Crystal, Symmetry, Functional, Result
orthorhombic Ca2Zn2Al, "Immm, #71", r2SCAN, unscreened Drude plasma energy 4.61 eV; lowest bare plasma energy over all polarisations 3.74 eV; energy of the lowest plasmon mode 11.17 eV; plasmonic figure of merit −ε′/ε″ at 633 nm 0.89; fraction of incident sunlight absorbed by an opaque specimen 34 %; T_vis of a 10 nm film 32 %
hexagonal Y2Fe3Rh, "P63/mmc, #194", r2SCAN, average Bader charge of Y 1.48 e; average Bader charge of Fe -0.45 e; average Bader charge of Rh -1.59 e